Simulation summary

r²SCAN predicts that tetragonal AgInGa₄S₄Se₄ (space group P4̄2m) (+1.5% shear, axes [110] and [001]) has an energy relative to the unstrained cell of 0.312 meV/atom and a shear stress of 0.276 GPa.
PET-OMAD-S (machine-learned potential) predicts that Pd2AuZn3 (space group P4/mmm) (+1.5% biaxial strain in the (001) plane, other dimensions held) has a lowest optical phonon at the zone centre (negative if imaginary) of 56.41 cm⁻¹.